* Pca2₁ HfO2 with 12.5% Y on cation sites, compensated by vacancies on 3.12% of O sites, (001) film at 0% biaxial strain, one quasi-random Hf28Y4O62 cell, uniform polarization reversal with the polar and spacer layers swapping roles: PBEsol (remark: the same calculation in r2SCAN+rVV10 missed its lab check; real films switch at far lower fields) Ec (intrinsic, max. path slope, forward) 8.6 MV/cm, intrinsic coercive field from the maximum slope of the switching path, backward 2.7 MV/cm